DFT results

According to GGA-PBEsol, Mg2ZnCdO4 (P-4m2, No. 115) (superlattice, 2/2 stacking) has a formation energy of -1.96 eV per atom. According to r2SCAN meta-GGA, InBSb2 (P-4m2, No. 115) has a density of states within about 0.4 eV of the Fermi level of 0.112 states/eV per atom. At the r2SCAN meta-GGA level, HCdOCl (P63mc) shows a formation energy of -1.28 eV per atom. Experiment gives HCdOCl (P63mc) a formation enthalpy of -119 kcal/mol, or -1.29 eV/atom (298 K). According to DFT-LDA, a sheet of InS (two layers, parallel, S over S) has an ionization potential of 6.33 eV. At the HSEsol level, a nanosheet of MoSSe (bilayer, 0° twist, S at the hollow site) shows a calculated band gap of 1.37 eV. At the GGA-PBE level, LaYO3 (P3m1, No. 156) (superlattice, 3/3 stacking) (remark: doubtful) shows a hole mass (harmonic mean over directions) of 3.404 m_e. According to r2SCAN meta-GGA, InAlSb2 (P3m1, No. 156) has a volume of 32.3 Å³ per atom. According to BLYP, In2Al4As4BiP (P3m1, No. 156) (superlattice, 1/1 stacking) has a calculated band gap of 0.00 eV. At the PBE+D3(BJ) level, Ga4AsPSb2 (P-4m2) (1 + 1 superlattice) shows a formation energy of -0.18 eV per atom. At the GGA-PBE level, CoNiCu2Al4 (P4/mmm, No. 123) (superlattice, 2/2 stacking) (remark: doubtful) shows a density of states within about 0.4 eV of the Fermi level of 0.309 states/eV per atom and a largest spin moment on one atom of 0.532 μB. According to DFT-LDA, MnFePtNi (R3m, No. 160) (remark: not the ground state) has a calculated band gap of 0.00 eV. According to DFT-LDA, ScAlB2N4 (P3m1, No. 156) (superlattice, 1/1 stacking) has a hole mass (harmonic mean over directions) of 0.776 m_e. At the GGA-PBE level, HfTiN2 (C2/m, No. 12) shows a lattice constant a of 10.32 Å, a lattice constant b of 3.120 Å, a lattice constant c of 5.427 Å, a density of 9.815 g/cm³, a mean distance to the nearest neighbour of 2.159 Å and a β of the conventional cell of 99.95 °. According to GGA-PBEsol, Zn2AlInP2S2 (R3m, No. 160) (superlattice, 2/2 stacking) has a mean electron effective mass of 0.15 electron masses. At the PET-MAD-S 1.6 (machine-learned potential) level, ThNBr (P4/nmm, No. 129) shows an elastic constant C44 of 30.66 GPa, a Poisson's ratio (Hill average) of 0.204, a longitudinal speed of sound in a polycrystal of 3.564 km/s, a transverse speed of sound in a polycrystal of 2.174 km/s and an elastic Debye temperature of 255.8 K. According to GGA-PBEsol, TiVMo (Imma, No. 74) has a volume of 15.5 Å³ per atom.